DFT results

Task: estimate the DFT (r2SCAN) result for UON (space group Pnma).
Answer: minimum U–N interatomic distance 2.23 angstrom and minimum U–O interatomic distance 2.28 angstrom

Q: What does DFT (r2SCAN) give for SrMgSi2 (space group Pnma)?
A: The 3p orbital population per Si atom (occupied states) is 3.6 and the normalized first moment of the occupied Si 3p projected density of states about E_F is -3.13 eV.

Task: estimate the DFT (r2SCAN) result for Y3IrPt2In3 (space group P-62m, no. 189).
Answer: bulk modulus K 112 GPa

Q: What does r2SCAN+rVV10 give for TlAgThSe3 (space group Cmcm)?
A: The 6s orbital population per Tl atom (occupied states) is 1.9, the normalized first moment of the occupied Tl 6s projected density of states about the VBM is -4.36 eV, the 6p orbital population per Tl atom (occupied states) is 0.9, the 4d orbital population per Ag atom (occupied states) is 9.8, the normalized first moment of the occupied Ag 4d projected density of states about the VBM is -3.81 eV and the 6d orbital population per Th atom (occupied states) is 2.3.